Computed values

[RPBE//r2SCAN+rVV10] Si(111) terminated with one H per outermost Si atom, etch step (*Si)SiH3 + HF(g) → *SiH + SiH3F(g) (HF breaking the last Si-Si back bond), 1.15 nm² cell (remark: r2SCAN+rVV10 missed its lab check on barriers): reaction barrier with respect to the adsorbed reactant = 1.56 eV, energy of the transition state relative to the isolated reactants = 1.59 eV, reverse activation energy from the adsorbed products = 2.53 eV
[ωB97M-V//r2SCAN+rVV10 with a CCSD(T) cluster correction] a-SiO2 surface, OH coverage 4.1 nm⁻², reaction O-H* + O-MoOCl3* → (O)2MoOCl2* + HCl (later ligand exchange; following O-H* + MoOCl4 → O-MoOCl3* + HCl; the grafted Mo is bonded to one O and one OH of the surface), 1.45 nm² cell (remark: r2SCAN+rVV10 missed its lab check on barriers; one patch of a glass that a learned potential made): activation energy E_a = 1.22 eV, reverse activation energy from the adsorbed products = 0.86 eV
[r2SCAN+rVV10] amorphous InGaZnO4 with 6.9 × 10¹⁴ OH groups/cm², reaction O-GaCl2* + H2O → O-GaCl(OH)* + HCl (co-reactant's ligand exchange; following O-H* + GaCl3 → O-GaCl2* + HCl; the grafted Ga is bonded to one O and one OH of the surface), 1.16 nm² cell (remark: this method missed its lab check on barriers; one patch of a glass that a learned potential made; the barrier may be largely the molecule's release from another site): ΔE‡ relative to the adsorbed reactants = 1.20 eV, ΔE‡ relative to separated reactants = 0.20 eV, reverse activation energy relative to the adsorbed products = 0.01 eV, overall barrier height including desorption, max(E_j − E_i) over all states i and later states j = 1.73 eV
[r2SCAN+rVV10] Mo (110), bare, reaction SiMe2(C2H4CF3)(NMe2) → C7H15F3NSi* + H* (by C-H scission; SiMe2(C2H4CF3)(NMe2) = (dimethylamino)dimethyl(3,3,3-trifluoropropyl)silane), 1.12 nm² cell (remark: this method missed its lab check on barriers): energy barrier with respect to the adsorbed state = 0.45 eV, apparent barrier (transition state vs. separated reactants) = -1.03 eV
[rev-vdW-DF2//r2SCAN+rVV10] a-Si3N4 (4.3 F nm⁻², 4.3 NH nm⁻²), etch step (*N)SiF3 + COF2(g) → *N(COF) + SiF4(g) (COF2 breaking the last Si-N back bond; once the site has reacted with 2 HF), at the Si that starts bonded to F at 1.57, F at 1.58, F at 1.58 and N at 1.67 Å, whose 1.67 Å bond breaks, 1.16 nm² cell (remark: r2SCAN+rVV10 missed its lab check on barriers; its edge-sharing tetrahedra may be unusually reactive; one patch of a glass that a learned potential made; one site of one small amorphous model; the surface is metastable, as it has a lower form): reaction barrier measured from the adsorbed initial state = 1.99 eV, E(TS) − E(separated reactants) = 1.57 eV, reverse activation energy relative to the adsorbed products = 2.84 eV
[r2SCAN+rVV10] otherwise H-covered Ge(110), reaction Si3H8(g) → SiH(SiH3)2* + H* (dissociative adsorption) at two bonded surface atoms (bare Ge and bare Ge), 1.36 nm² cell (remark: this method missed its lab check on barriers): activation energy with respect to the adsorbed reactant = 0.70 eV, apparent activation energy (TS relative to the separated reactants) = 0.16 eV, E_a,rev = 2.00 eV, overall activation energy, largest rise from any state to a later one = 0.70 eV
[optB88-vdW//r2SCAN+rVV10] amorphous Si2N2O surface terminated with 1.7 NH2, 3.4 OH and 3.4 NH groups per nm², reaction N-H* + PH2(tBu) → N-PH2* + isobutane (PH2(tBu) = (tert-butyl)phosphine), 1.18 nm² cell (remark: r2SCAN+rVV10 missed its lab check on barriers; its edge-sharing tetrahedra may be unusually reactive; one patch of a glass that a learned potential made; the slab has a lower form): energy barrier with respect to the adsorbed state = 3.06 eV, apparent barrier (transition state vs. separated reactants) = 2.41 eV
[HSE06-D3(BJ)//r2SCAN+rVV10] 4H-SiC(0001), with one OH on each top Si atom, etch step (*C)3Si(OH) + H2O(g) → (*C)2Si(OH)2 + *CH (H2O breaking the Si-C back bond), 0.98 nm² cell (remark: r2SCAN+rVV10 missed its lab check on barriers; a higher saddle may lie on the way; on the hexagonally stacked one of this polytype's two terraces; the saddle covers only a later part of the step): reaction barrier measured from the adsorbed initial state = 3.45 eV, E(TS) − E(separated reactants) = 3.01 eV
[optB88-vdW//r2SCAN+rVV10] Cu2O(100) model of the Cu native oxide, with 5.6 bridging OH sites per nm², reaction O-H* + Ru(EtCp)(dmpd) → O-Ru(dmpd)* + EtCpH (Ru(EtCp)(dmpd) = (2,4-dimethylpentadienyl)(ethylcyclopentadienyl)ruthenium), 1.43 nm² cell (remark: r2SCAN+rVV10 missed its lab check on barriers; a higher saddle may lie on the way; crowded by its periodic images): energy barrier with respect to the adsorbed state = 1.85 eV
[r2SCAN on r2SCAN+rVV10 geometries] Si52N56H16 model of Si-rich a-SiN:H with 13% hydrogen content, reaction Si-N + NH3 → Si-NH2 + H-N of one molecule with one Si-N bond, at the bond with the lowest transition state found (remark: barely checked against measurements; the glass is a bond-switching model; probably about 0.2 eV too low, to judge by coupled cluster on molecules): E_TS − E(lowest state of the molecule beside the bond) = 0.94 eV
[HSE06-D3(BJ)//r2SCAN+rVV10 with a ωB97M-V cluster correction] Si0.5Ge0.5(100)-(2×1), with one H on each dimer atom, etch step H2O2(g) → H2O (near the surface, with no covalent bond to it) + O (on its neighbour Si and the site's own Ge), with the surface's Si-Ge (the named bond) parted (the first reaction of H2O2 near the Ge-Si dimer bond of (*Ge)2(*SiH)GeH), 1.22 nm² cell (remark: r2SCAN+rVV10 missed its lab check on barriers; another bond may react more easily; one random arrangement of the alloy): reaction barrier with respect to the adsorbed reactant = 1.32 eV, energy of the transition state relative to the isolated reactants = 1.08 eV, reverse reaction barrier = 5.91 eV, overall energy barrier (largest energy rise from any state to any later state) = 1.32 eV
[r2SCAN+rVV10] amorphous SiBCN with 8 at.% H (Si28B24N54C8H10 model), reaction Si-N + H2O → Si-OH + H-N of one molecule with one Si-N bond, at one 1.72 Å bond picked as typical, with the attacked Si bonded to 3 N and 1 C, and the leaving N to 1 B and 2 Si at angles of 108° and 117° to the bond (remark: barely checked against measurements; the glass is a bond-switching model; other bonds change too; this glass's gap and easiest reactions may be those of defects; probably about 0.2 eV too low, to judge by coupled cluster on molecules; includes the molecule's move from another atom, where it may react more easily; the attacked bond doesn't fully break): E_TS − E(lowest state of the molecule beside the bond) = 1.36 eV